With PBEsol, we obtain for the (001) surface of rutile VO2 in P42/mnm (5.6 Å film) a mean nearest-neighbor separation of 1.773 angstrom, a film thickness t from the outermost nuclear positions of 4.412 angstrom and a shortest interatomic distance d_min of 1.739 angstrom.
With r²SCAN, we obtain for Ir1 Pd1 Si2 in Pmm2 a cell length a of 2.989 angstrom, a b-axis length of 3.631 angstrom and a lattice constant c of 15.30 angstrom.
With HSE06, we obtain for a neutral vacant germanium site (VGe) in Ge1 Mg1 O6 Ti2 in R3 (cell size N_atoms = 40) a calculated max. energy gap near EF of 2.229 eV and a calculated energy of the lowest unoccupied state relative to the highest occupied state of 2.229 eV.
With PBEsol, we obtain for the (11-20) facet of Hg1 S1 Se1 Zn1 in P3m1 (thickness t = 8.1 Å) a mean nearest-neighbor separation of 2.391 angstrom, a film thickness t from the outermost nuclear positions of 7.020 angstrom and a shortest interatomic distance d_min of 2.250 angstrom.
When Bi2 Te3 (R-3m) is measured, the electron affinity is 5.2 eV. Calculations on a two-dimensional structure of Bi2 Te3 in R-3m (3 layers thick) with HSE06 yield a conduction band minimum below the vacuum level of 4.40 eV.
With HSE06, we obtain for a (110)-oriented film of F1 K1 (t ≈ 11 Å, outermost K atoms replaced with Ag) an ionisation energy of 7.57 eV.
With r²SCAN, we obtain for Mo1 O8 Pb2 W1 in I-4 a bulk elastic modulus of 76 GPa.
Calculations on a sheet of BiSbTe3 in R3m (2 layers) with MACE-MPA-0+D3(BJ) (machine-learned potential) yield an energy of cleavage of 0.50 J m-2.